Ir2Pt6Rh [Fmmm]; r²SCAN; number of 4d electrons per rhodium atom in filled states 8.2; rhodium 4d band centre (filled states only, Fermi level at zero) -2.99 eV; number of 5d electrons per iridium atom in filled states 7.8; iridium 5d band centre (filled states only, Fermi level at zero) -3.48 eV; number of 5d electrons per platinum atom in filled states 8.9; platinum 5d band centre (filled states only, Fermi level at zero) -3.74 eV
FeGeSc2Si [C2/m]; r²SCAN; DOS at the Fermi level 0.35 per eV per atom
B2Mg2Rh5Sn [P4/mbm]; r²SCAN; ρλ along the worst axis 38.5 ×10⁻¹⁶ Ω m²
MnN6P2Pa [C2/c]; r²SCAN; formation energy -0.96 eV per atom
U2PN2 [P-3m1]; r²SCAN; unscreened intraband plasma energy 1.11 eV; lowest volume plasmon energy Ep 14.99 eV; fraction of incident sunlight absorbed by an opaque specimen 60 %; daylight transmittance of a 10 nm film 30 %; hyperbolic spectral bandwidth Δ(ħω) 0.00 eV; average interband ε₂ between 800 and 2500 nm 14
Ca2O6PuSc [P2_1/c]; r2SCAN+U; formation energy -3.42 eV per atom
Br4K2NaTl [P2/m]; r2SCAN+rVV10; barycentre of the filled part of the Br 4p band referenced to the valence band edge Ev -1.61 eV
GaMg5Pt4 [P4/mmm]; r²SCAN; electric field gradient Vzz at Ga 0.64 ×10²¹ V/m²; asymmetry parameter η of the Ga EFG tensor 0.00; Ga NQCC (absolute value) 2.64 MHz; position of the highest-frequency peak in the gallium NQR spectrum 1.32 MHz
Co5Fe3 [C2]; r²SCAN; magnetization M 2.27 μB per atom
Be2Cr Laves phase; r2SCAN shifted to the HSE06 gap; static refractive index n(0) 4.52; electronic dielectric constant 20.5; RI at 589 nm 4.96; long-wavelength birefringence 0.268; birefringence Δn at 589 nm 1.654; photon energy hν at the 1 per micron onset of direct absorption 1.25 eV
H-LiO8Ta3 [Pmma]; r²SCAN; formation energy -3.01 eV per atom
Na2Ge2S5 [Cmcm]; r²SCAN; formation energy -0.81 eV per atom
CaNi5Sb3 [Cmcm]; r²SCAN; computed band gap in the presence of spin-orbit coupling 0.00 eV
Ba2CoCl6 [P21/c]; r2SCAN+U+rVV10; shear modulus 16.2 GPa; E-modulus 42.9 GPa; lateral contraction ratio ν 0.32; crystallographic density Dx 3.89 g/cm³; bulk modulus 40.0 GPa; universal anisotropy index A^U 0.68
Li2CeCoO4 [I-42m]; r2SCAN+U; basal-plane hole effective mass 5.4 m_e
MgNi2(PO4)2 [C2/c]; r2SCAN+U; mean Mg Bader volume 5.1 Å3; mean Ni Bader volume 9.7 Å3; mean P Bader volume 2.7 Å3; mean O Bader volume 13.9 Å3